Computed values

At the r2SCAN+U level, V2Cd2CuO8 (P-1, no. 2) shows a principal component of the electric field gradient at the copper site of -9.40 ×10²¹ V/m², a quadrupole asymmetry parameter for copper of 0.16, an absolute value of the nuclear quadrupole coupling constant of copper of 50.0 MHz, a max. NQR freq. (Cu) of 25.1 MHz, a principal component of the electric field gradient at the cadmium site of 3.64 ×10²¹ V/m² and a quadrupole asymmetry parameter for cadmium of 0.66.